Computed values

MgMnMo3O8 in P6_3mc | DFT-HSE06 | calculated minimum vertical gap between the valence and conduction bands: 2.60 eV | density ρ: 5.65 g cm⁻³
Rh5Ir3O12 in R3 | DFT-HSE06 | calculated minimum vertical gap between the valence and conduction bands: 2.20 eV
MgIn4Se6 in P-3m1 | HSE06+D3 | calculated minimum vertical gap between the valence and conduction bands: 1.32 eV | density ρ: 5.40 g cm⁻³ | signed distance to the hull of all other phases (positive above): 4 meV/atom
tri-alpha-PbO2-type zinc tantalate | r2SCANh | calculated minimum vertical gap between the valence and conduction bands: 5.33 eV | calculated fundamental gap including spin–orbit effects: 5.21 eV | density ρ: 8.54 g cm⁻³ | signed distance to the hull of all other phases (positive above): -18 meV/atom; vs expt.: band gap = 4.36 eV
Be2B3C2N7 in P1 | DFT-HSE06 | calculated minimum vertical gap between the valence and conduction bands: 3.80 eV
PbCd2TiO6 in R3 | DFT-HSE06 | calculated minimum vertical gap between the valence and conduction bands: 2.61 eV
BaAlON in Pbca | DFT-HSE06 | calculated minimum vertical gap between the valence and conduction bands: 3.69 eV
HgIn2Se2 in P-6m2 | DFT-HSE06 | calculated minimum vertical gap between the valence and conduction bands: 1.40 eV
PO2Cl in Pna21 | DFT-HSE06 | calculated minimum vertical gap between the valence and conduction bands: 7.12 eV | density ρ: 1.85 g cm⁻³ | signed distance to the hull of all other phases (positive above): 22 meV/atom
CuGeSiP3 in Cm | DFT-HSE06 | calculated minimum vertical gap between the valence and conduction bands: 0.42 eV | density ρ: 3.83 g cm⁻³ | signed distance to the hull of all other phases (positive above): 8 meV/atom
Sr2SiB2O7 in P2_1, no spin | DFT-r2SCAN | calculated minimum vertical gap between the valence and conduction bands: 5.92 eV
MoO2 in P63/mmc | DFT-HSE06 | calculated minimum vertical gap between the valence and conduction bands: 2.27 eV
HgGa2O4 in Pnma | DFT-HSE06 | calculated minimum vertical gap between the valence and conduction bands: 3.24 eV
RbKHfTaON3 in Pbca | DFT-HSE06 | calculated minimum vertical gap between the valence and conduction bands: 3.30 eV
Lu4HfTi3O14 in Cc | r2SCAN+U | calculated minimum vertical gap between the valence and conduction bands: 3.63 eV
CrWO4 in P-42_1m | DFT-HSE06 | calculated minimum vertical gap between the valence and conduction bands: 1.77 eV | density ρ: 7.93 g cm⁻³ | signed distance to the hull of all other phases (positive above): 46 meV/atom
Pb2CdMn2Se3Br4 in C2/m | HSEsol | calculated minimum vertical gap between the valence and conduction bands: 2.84 eV | density ρ: 6.39 g cm⁻³ | signed distance to the hull of all other phases (positive above): 53 meV/atom
Rb5Li8Mg6H8F17 in Cmmm | DFT-HSE06 | calculated minimum vertical gap between the valence and conduction bands: 4.24 eV | calculated fundamental gap including spin–orbit effects: 4.24 eV
AgCd2InS4 in Cm | DFT-HSE06 | calculated minimum vertical gap between the valence and conduction bands: 1.26 eV
NaCuO in Cmme | DFT-HSE06 | calculated minimum vertical gap between the valence and conduction bands: 2.56 eV
Cs5SnBiP2 in P21/c | DFT-HSE06 | calculated minimum vertical gap between the valence and conduction bands: 1.20 eV | calculated fundamental gap including spin–orbit effects: 0.85 eV
MgGa6Al5Nb3O24 in Cm | DFT-HSE06 | calculated minimum vertical gap between the valence and conduction bands: 2.03 eV
K4Ga4Ge12Si7 in P-43n | DFT-HSE06 | calculated minimum vertical gap between the valence and conduction bands: 1.35 eV
YIr2O6 in P-31m | DFT-HSE06 | calculated minimum vertical gap between the valence and conduction bands: 0.89 eV